Q: What does HSE06+D3 give for C5H5FIN in P21/m?
A: The calculated density is 2.058 g/cm3, the mean nearest-neighbor separation is 1.210 Å, the length of lattice vector a is 6.805 Å, the unit cell dimension b is 6.316 Å, the unit cell dimension c is 8.748 Å and the conventional-cell β is 105.1 °.